First-principles data

| Crystal | Symmetry | System | Theory | Remark | Result | observed |
|---|---|---|---|---|---|---|
| CsCl-type TlBr | Pm-3m | - | PBEsol | - | hole eff. mass (directional harmonic avg.) 0.307 mₑ | hole mass 0.7 m_e (cubic, polaron) |
| ZrPt2SeTe5 | P3m1, trigonal | - | LDA | - | near-Fermi-level density of states (DOS, window half-width ≈ 0.2 eV) 0.312 states/eV per atom | - |
| fluorite-type PtAl2 | - | - | PBE | - | elastic stiffness constant C44 44.86 GPa | - |
| InGa3Se2S2 | P3m1 | - | PBE+D3(BJ) | - | V/N 24.2 Å3/atom | - |
| InAlSb2 | P3m1, trigonal | +2.4% biaxial strain in the (0001) plane, other dimensions held | PBE | without LO-TO splitting | highest optical phonon frequency at Γ 284 1/cm | - |
| ThBiTe | P4/nmm, tetragonal | - | r²SCAN | - | heat of formation -1.08 eV atom⁻¹ | - |
| TlMnBO3 | P63/mmc, hexagonal | - | PBE+U | - | heat of formation -2.00 eV atom⁻¹ | - |
| Mg3Hg3Zn2S8 | C2/m, monoclinic | - | r²SCAN | - | electron effective mass m* 0.57 mₑ | - |
| Sn3GeO8 | Immm | +1.5% uniaxial strain along [010], other dimensions held | PBE | - | strain energy per atom 2.635 meV/atom; uniaxial stress σ (positive in tension) 4.923 GPa | - |
| Cs2NaBiI6 | Fm-3m, cubic | -1.5% biaxial strain in the (111) plane | PET-MAD-S 1.6 (machine-learned potential) | - | strain energy per atom 1.420 meV/atom; ⟨σ∥⟩ (tension positive) -0.343 GPa | - |
| TiVGeSi3 | C2, monoclinic | - | SevenNet-l3i5 (machine-learned potential) | without LO-TO splitting | highest optical phonon frequency at Γ 426 1/cm | - |
| Al3As2Sb | I-4m2, tetragonal | +2% biaxial strain in the (001) plane, other dimensions held | LDA | - | calculated lowest direct bandgap 1.159 eV | - |
| Cu2WS4 | - | 2D form | HSE06 | - | conduction band minimum below the vacuum level 3.89 eV | - |
| GeS | - | sheet | PBE | doubtful: it relaxed to a cell whose proportions differ from the given one's by over 8% | conduction band minimum below the vacuum level 3.46 eV | - |
| InGaO2 | R3m, rhombohedral | - | PBEsol | - | V/N 16.0 Å3/atom | - |
| Co2GaAl | P4/mmm | +1% biaxial strain in the (110) plane | PBE | - | lattice constant a 2.880 angstrom; unit-cell parameter c 5.799 angstrom; crystal density 7.407 g/cc; mean nearest-neighbor separation 2.484 angstrom; shortest Co–neighbor distance in the first coordination shell 2.482 angstrom; maximum first-shell Co–neighbour separation r_max 2.518 angstrom | - |